First-principles data

| Formula | System | Functional | Remark | Direct multiphonon electron capture cross-section at 300 K, charge state +2 [cm²] | Direct multiphonon electron capture cross-section at 150 K, charge state +2 [cm²] | Direct multiphonon electron capture cross-section at 450 K, charge state +2 [cm²] | Direct multiphonon electron capture coefficient at 300 K for the defect in charge state +2 [cm³/s] | Local Arrhenius activation energy of the electron-capture cross-section σn at about 300 K, trap charge +2 before capture [eV] |
|---|---|---|---|---|---|---|---|---|
| m-HfO2 | Se_O defect, on O bonded to 3 Hf at 2.08 Å on average, magnetization 0 μB per cell at charge +2 and 1 μB per cell at charge +1 | HSE06 + one-dimensional multiphonon theory | it has rearranged away from the named sites; one charge is never the lowest (negative U); from an extrapolated curve; other routes probably dominate; depends on where the coupling is taken; such values missed their lab check badly, and real capture can be far faster | 2.6e-16 | 1.4e-16 | 4.8e-16 | 2.4e-09 | 0.04 |